crystal	symmetry	system	functional	remark	result
orthorhombic CuBiO₃	Pnma, no. 62	(100) slab, 13.2 Å thin film	HSE06	-	density of states within about 0.2 eV of the Fermi energy 0.229 states/eV per atom
monoclinic Nb₂WMo₈	C2/m, no. 12	(001) slab, 20.4 Å thin film	r2SCAN+rVV10	-	density of states within about 0.2 eV of the Fermi energy 0.658 states/eV per atom
L21 ZrPd₂In	-	-	PBEsol	-	density of states within about 0.2 eV of the Fermi energy 0.662 states/eV per atom; mean magnitude of the group velocity on the Fermi surface 4.133 10⁵ m/s
tetragonal Pd₅SnTe₂	I4/mmm, no. 139	free-standing 2D crystal, 1 monolayer	HISS	-	density of states within about 0.2 eV of the Fermi energy 0.322 states/eV per atom
tetragonal SrMgGaGe₂	I-4m2, no. 119	(100) slab, 8.6 Å thin film	HSE12s	-	density of states within about 0.2 eV of the Fermi energy 0.372 states/eV per atom
tetragonal ordered SrMg₀.₅Zn₀.₅	P4/mmm, no. 123	-	r2SCAN+SOC	-	density of states within about 0.2 eV of the Fermi energy 0.753 states/eV per atom; mean magnitude of the group velocity on the Fermi surface 4.540 10⁵ m/s
Sc₆Au₅Ag	-	thin film exposing the (010) face, thickness ≈ 7 Å, indexed as {110} in the underlying cubic cell, Pd substituted for the outermost Au	PBEsol	doubtful	density of states within about 0.2 eV of the Fermi energy 0.651 states/eV per atom
trigonal Ti₃MoAl₂	P-3m1, no. 164	(10-10) slab, 7.7 Å thin film	PBEsol	-	density of states within about 0.2 eV of the Fermi energy 0.963 states/eV per atom
Ca₂LaAg₂Ge₂	-	thin film exposing the (11-20) face, ~11 Å thick, indexed on the ordered crystal's axes	mBEEF	-	density of states within about 0.2 eV of the Fermi energy 0.444 states/eV per atom
tetragonal Nb₅S₄	I4/m, no. 87	(101) slab, 6.2 Å thin film	HSE06	-	density of states within about 0.2 eV of the Fermi energy 0.360 states/eV per atom
monoclinic Ti₂Nb₃N₅	C2/m, no. 12	(010) slab, 6.5 Å thin film	PBEsol	-	density of states within about 0.2 eV of the Fermi energy 0.645 states/eV per atom
V4Al3	I4/mmm	(100) surface, 4.7 Å film	r²SCAN	-	density of states within about 0.2 eV of the Fermi energy 0.648 states/eV per atom
cubic MnAl	Pm-3m, no. 221	(110) slab, 14.4 Å thin film	r2SCAN+rVV10	-	density of states within about 0.2 eV of the Fermi energy 0.470 states/eV per atom; spin polarisation of the electronic states near the Fermi level -39.02 %; largest local spin magnetic moment μ_spin 3.891 μB
Mg₂LaZn₂	-	thin film exposing the (100) face, thickness ≈ 9 Å, indices referred to the ordered cell, Sc substituted for the outermost La	HISS	-	density of states within about 0.2 eV of the Fermi energy 0.508 states/eV per atom
tetragonal LaPdBi₂	P4/nmm, no. 129	-	SCAN+rVV10	-	density of states within about 0.2 eV of the Fermi energy 0.611 states/eV per atom
trigonal Ba₂YS₃	P-3m1, no. 164	-	HSE06	-	density of states within about 0.2 eV of the Fermi energy 0.274 states/eV per atom
tetragonal ScZr₄Ru₅	P4/mmm, no. 123	-	PBEsol	-	density of states within about 0.2 eV of the Fermi energy 0.291 states/eV per atom; GH 84.70 GPa; Young's modulus E in the Hill approximation 221.0 GPa; elastic stiffness constant C11 348.8 GPa; elastic stiffness constant C12 111.8 GPa; elastic stiffness constant C13 107.0 GPa
tetragonal NbPdGa	I4mm, no. 107	(110) slab, 12.3 Å thin film	r²SCAN	-	density of states within about 0.2 eV of the Fermi energy 0.542 states/eV per atom
monoclinic PdV₂Te₆	C2/m, no. 12	free-standing 2D crystal, 1 monolayer	LDA	-	density of states within about 0.2 eV of the Fermi energy 0.545 states/eV per atom; spin polarisation of the electronic states near the Fermi level -1.62 %; largest local spin magnetic moment μ_spin 1.087 μB
SrSn₂Ge₂	-	thin film exposing the (11-20) face, thickness ≈ 10 Å, indices referred to the ordered cell, In substituted for the outermost Sn	SOGGA	-	density of states within about 0.2 eV of the Fermi energy 0.400 states/eV per atom
monoclinic ordered RhAs₀.₅Sb₀.₅	P2₁/c, no. 14	(001) slab, 8.7 Å thin film	r2SCAN+SOC	-	density of states within about 0.2 eV of the Fermi energy 0.619 states/eV per atom
LiYbPb	P-6m2	(11-20) surface, 9.7 Å film	HSE06	doubtful	density of states within about 0.2 eV of the Fermi energy 0.368 states/eV per atom
hexagonal YPdZn	P-62m, no. 189	-	PBEsol	-	density of states within about 0.2 eV of the Fermi energy 0.705 states/eV per atom
Ta5Ru	C2/m	-	OFR2	-	density of states within about 0.2 eV of the Fermi energy 0.706 states/eV per atom